DFT results

Ge(100)-(2×1), with one Cl on each dimer atom, etch step (*Ge)GeCl3 + HF(g) → *GeH + GeCl3F(g) (HF breaking the last Ge-Ge back bond; once the site has reacted with 2 Cl2), 1.28 nm² cell / r²SCAN+rVV10 (remark: includes the strain of a crowded layer; its k-points omit Γ, so the gap may be too wide) / vacuum-aligned HOMO level of the starting slab -6.62 eV / energy of the lowest unoccupied state of the initial slab, referenced to vacuum -5.31 eV
(0001) face of beta-Si3N4 carrying 6.0 OH and 6.0 NH groups per square nanometer, etch step (*N)2(*NH)Si(OH) + H2O(g) + H2O(g) → (*N)2Si(OH)2···*NH2 + H2O(g) (H2O adding across the Si-N back bond (to *NH), with a second H2O as the proton's relay), 1.50 nm² cell / r²SCAN+rVV10 (remark: one edge is a state of the slab's back; the surface is metastable, as it has a lower form) / vacuum-aligned HOMO level of the starting slab -6.62 eV / energy of the lowest unoccupied state of the initial slab, referenced to vacuum -1.99 eV / E_HOMO − E_vac of the slab (after the step, any gaseous product desorbed) -6.14 eV
α-quartz SiO2(10-10) with 7.6 vicinal silanols per nm², etch step (*O)3Si(OH) + H2O(g) → (*O)2Si(OH)2 + *OH (H2O breaking the Si-O back bond), 1.31 nm² cell / r²SCAN+rVV10 / vacuum-aligned HOMO level of the starting slab -8.50 eV / energy of the lowest unoccupied state of the initial slab, referenced to vacuum -2.06 eV / μ⊥(TS) − μ⊥(initial surface) per cell, positive toward the vacuum 0.20 e Å
hydroxylated α-Al2O3(0001) surface with 15.3 nm⁻² of bridging OH, reaction O-H* + O-Zr(OH)3* → (O)2Zr(OH)2* + H2O (condensation; following O-H* + ZrCl4 → O-ZrCl3* + HCl and then O-ZrCl3* + H2O → O-ZrCl2(OH)* + HCl and then O-ZrCl2(OH)* + H2O → O-ZrCl(OH)2* + HCl and then O-ZrCl(OH)2* + H2O → O-Zr(OH)3* + HCl; the grafted Zr is bonded to one O and two OH of the surface), 1.37 nm² cell / r²SCAN+rVV10 / E_HOMO − E_vac of the slab after the reaction step with any gaseous product removed -6.06 eV / energy of the slab's lowest unoccupied state relative to the vacuum level after reaction and removal of any gas-phase product -1.04 eV / change in outward dipole moment per cell from the pre-reaction to the post-reaction surface (any gaseous product removed) -0.12 e Å
H-covered AlN(0001)-2×2 with N adatoms, neutral As atom on N's site, 1.00 nm² cell / r²SCAN+rVV10 (remark: includes a rearrangement of the surface; its k-points omit Γ, so the gap may be too wide) / highest occupied level of the slab (with As in an adatom's place, relative to vacuum) -5.79 eV / lowest unoccupied level of the slab (with As in an adatom's place, relative to vacuum) -2.27 eV / top of the occupied states of the slab with As in the second atomic layer, relative to vacuum -5.99 eV / bottom of the unoccupied states of the slab with As in the second atomic layer, relative to the vacuum level -1.85 eV
otherwise clean AlN(10-10), reaction SiH2Cl2(g) + NH2* → NH(SiH2Cl)* + HCl(g) (exchange with a surface group; the two bonds swap partners) at a surface Al atom, a neighbouring N bears H, 1.23 nm² cell / r²SCAN+rVV10 (remark: its k-points omit Γ, so the gap may be too wide; the reference surface relaxed to a lower form; the surface rearranged as it relaxed) / vacuum-referenced highest occupied level of the unreacted slab -5.12 eV / E_LUMO of the slab vs. vacuum (before the step) -2.04 eV / E_HOMO − E_vac of the slab after the reaction step with any gaseous product removed -5.72 eV / energy of the slab's lowest unoccupied state relative to the vacuum level after reaction and removal of any gas-phase product -2.46 eV
H-terminated Si(111) (one H per surface Si atom), etch step (*Si)3Si(OH) + H2O(g) + NH3(g) → (*Si)2Si(OH)2 + *SiH + NH3(g) (H2O breaking the Si-Si back bond, with NH3 as the proton's relay), 1.15 nm² cell / r²SCAN+rVV10 (remark: its k-points omit Γ, so the gap may be too wide) / vacuum-aligned HOMO level of the starting slab -4.98 eV / energy of the lowest unoccupied state of the initial slab, referenced to vacuum -3.56 eV / E_HOMO − E_vac of the slab (after the step, any gaseous product desorbed) -4.97 eV / slab LUMO energy vs. vacuum after reaction, with any gas-phase product removed -3.49 eV
hydroxylated monoclinic HfO2(-111), with 2.3 terminal OH and 2.3 bridging OH per nm², reaction O-H* + SnBr4 → O-SnBr3* + HBr (first ligand exchange), 1.31 nm² cell / r²SCAN+rVV10 / vacuum-referenced highest occupied level of the unreacted slab -7.02 eV / E_LUMO of the slab vs. vacuum (before the step) -2.18 eV / E_HOMO − E_vac of the slab after the reaction step with any gaseous product removed -7.34 eV / energy of the slab's lowest unoccupied state relative to the vacuum level after reaction and removal of any gas-phase product -3.88 eV